Calculated properties

r2SCAN+rVV10 predicts that an 8-layer stack of H-MoTe2 in AbA BcB CaC AbA BcB CaC AbA BcB stacking (sites lettered from the bottom, anions in capitals) (remark: not checked against measurements) has an interlayer binding energy per interface of 21.75 meV/Å^2, an electrostatic potential difference (vacuum above minus vacuum below) of -367.0 mV and a 2D electric polarization along the upward surface normal of -3.249 pC/m.
optB86b-vdW predicts that R-stacked bilayer WSe2 sliding from the AbA BcB to the AbA CaC configuration (at +4% biaxial strain, sites lettered from the bottom, anions in capitals) (remark: not checked against measurements; sensitive to the choice of valence shells) has an Eb of 24.10 meV/Å^2, an E_barrier for interlayer sliding of 18.80 meV per unit cell, an areal sliding energy barrier of 1.847 meV/Å^2 and a maximum lateral force per unit area during interlayer sliding of 473 MPa.
r2SCAN+rVV10 gives monolayer WS2 on a polar monolayer of α-In2Se3-type Ga2S3 (2×2 on √3×√3 cells, rotated by 30°, the polar layer strained to fit, the polar layer's dipole away from WS2, which lies on its sixfold side) (remark: not checked against measurements) an Eb of 15.46 meV/Å^2, a perpendicular distance between facing atomic planes of neighbouring layers of 3.390 angstrom, a V(top vacuum) − V(bottom vacuum) of -1.524 V and an areal density of electrons transferred from the polar layer to WS2 of -0.28 ×10¹² cm⁻².
optB86b-vdW gives a parallel bilayer van der Waals heterostructure of SnS2 on HfS2 undergoing interlayer sliding from AbC AbC to AbC BcA (sites lettered from the bottom, anions in capitals, strained to a common lattice) (remark: not checked against measurements; sensitive to the choice of valence shells) an interlayer binding energy (in AbC AbC stacking) of 20.86 meV/Å², a sliding barrier (out of AbC AbC stacking) of 22.49 meV per unit cell, a sliding barrier per area (out of AbC AbC stacking) of 1.961 meV/Å², a sliding barrier (out of AbC BcA stacking) of 7.07 meV per unit cell and a peak interlayer shear stress (out of AbC AbC stacking) of 403 MPa.